We ran r²SCAN+rVV10 on orthorhombic MoO3(100) on cubic ZnGa2O4(100) and found that its ideal work of separation (W_sep) is 0.813 J/m², its shortest interatomic distance across the interface is 1.90 angstrom and its potential step due to the interface dipole is -0.227 eV. When a-ZrO2 covered by Pd3Hf is calculated with DFT (r2SCAN) (remark: a learned potential made the glass; this method failed a lab check: effective work function on HfO₂), the effective work function is 4.28 eV. We ran r²SCAN+rVV10 on the interface between RuAl(110) and MoC(10−11) and found that its separation work is 4.10 J/m², its effective work of adhesion min(W_sep, 2γ_metal) is 4.10 J/m², its contact angle θ is 58.8 degrees and its separation between the metal and substrate slabs is 2.11 angstrom. We ran DFT (r2SCAN) on In3Zr4SnTe4 (P-42m) and found that its modulus of rigidity (G) is 55 GPa and its Young modulus is 137 GPa. When RhPtBe4 (F222) is calculated with DFT (r2SCAN), the cell volume per atom is 10.1 Å^3/atom. When hexagonal AuSn(0001) on orthorhombic MoO3(100) is calculated with r²SCAN+rVV10 (remark: this method failed a lab check: work of separation), the ideal work of separation (W_sep) is 0.738 J/m². When Hf5ZnB8 (Pmmm, no. 47) is calculated with r²SCAN+rVV10, the r2SCAN+rVV10 work of adhesion Wad with Cu(111) is 3.43 J/m² and the r2SCAN+rVV10 wetting ratio with Cu(111) is 0.92. We ran r²SCAN+rVV10 with HSE06 band edges on the monoclinic Cu2GeS3(010)/cubic CsF(110) interface and found that its valence band offset of the film with respect to the substrate is 3.19 eV and its conduction band offset of the film with respect to the substrate is -2.93 eV. We ran DFT (r2SCAN) on Ti5Re2B6 (Cmmm, no. 65) and found that its crystallographic density Dx is 8.21 g/cm3, its decomposition energy (negative if stable) is 37 meV per atom, its cohesive energy is 6.74 eV/atom and its D(EF) is 0.31 per eV per atom. We ran r²SCAN+rVV10 on V(110) on CaZrO3(001) (orthorhombic perovskite structure) and found that its separation between the metal and substrate slabs is 1.30 angstrom. We ran r²SCAN+rVV10 with HSE06 band edges on F-43m GaAs(110) on P4mm BaTiO3(110) and found that its valence band offset of the film with respect to the substrate is 3.33 eV and its conduction band offset of the film with respect to the substrate is 1.35 eV. We ran r²SCAN+rVV10 on cubic NaF(100) on tetragonal HgCdTe2(100) [zincblende (110)], coincidence cell 3 and found that its ideal work of separation (W_sep) is 0.153 J/m², its shortest interatomic distance across the interface is 2.38 angstrom and its potential step due to the interface dipole is -1.39 eV. When the (01-15) surface of palmierite-type Ba3Nb2O8 is calculated with DFT (r2SCAN), the surface energy is 0.63 J/m². We ran r²SCAN+rVV10 with HSE06 band edges on monolayer MoSe2 in contact with Cd(10-10) (remark: this method failed a lab check: a barrier's change between two contacts, against spectra) and found that its Schottky barrier height for electrons is 0.531 eV and its Schottky barrier height for holes is 1.27 eV. When monolayer ZrS2 in contact with TaS2 is calculated with r²SCAN+rVV10, the unrelaxed work of adhesion is 0.260 J/m², the sheet-to-surface distance is 3.26 angstrom, the WF of the contact is 6.12 eV and the vacuum-level shift ΔE_vac upon sheet adsorption is -0.0414 eV. We ran r²SCAN+rVV10 on cubic RuAl(100) on monoclinic HfO2(11-1) (remark: this method failed a lab check: work of separation) and found that its ideal work of separation (W_sep) is 2.07 J/m². When fcc Cu(110) on cubic Cs2GeF6(110) is calculated with r²SCAN+rVV10 (remark: this method failed a lab check: work of separation), the ideal work of separation (W_sep) is 0.375 J/m². We ran r²SCAN+rVV10 on tetragonal MgF2(100) on cubic AlP(110) and found that its ideal work of separation (W_sep) is 1.01 J/m², its shortest interatomic distance across the interface is 1.78 angstrom and its potential step due to the interface dipole is -0.907 eV. We ran r²SCANh on CsRbK2Ge9 (I4mm) and found that its E_form is -0.13 eV/atom. When monolayer MoSSe (Se side down) on NbS2 is calculated with r²SCAN+rVV10, the unrelaxed work of adhesion is 0.342 J/m², the sheet-to-surface distance is 3.29 angstrom, the WF of the contact is 6.29 eV and the vacuum-level shift ΔE_vac upon sheet adsorption is -0.136 eV. When the cubic NaF(100)/trigonal Hf2N2S(0001) interface is calculated with r²SCAN+rVV10 with HSE06 band edges, the valence band offset of the film with respect to the substrate is -4.66 eV and the conduction band offset of the film with respect to the substrate is 2.43 eV. We ran r²SCAN+rVV10 on Sb(0001) on ZrO2(100) (polar orthorhombic hafnia structure) and found that its separation between the metal and substrate slabs is 2.44 angstrom. When the cubic BaSnO3(100)/cubic BaZrO3(100) interface is calculated with r²SCAN+rVV10 with HSE06 band edges, the valence band offset of the film with respect to the substrate is -0.253 eV and the conduction band offset of the film with respect to the substrate is -2.35 eV. We ran DFT (r2SCAN) on TaNb6W3 (P21/m) and found that its crystallographic density Dx is 12.40 g/cm3, its decomposition energy (negative if stable) is 30 meV per atom, its cohesive energy is 7.06 eV/atom and its D(EF) is 0.95 per eV per atom.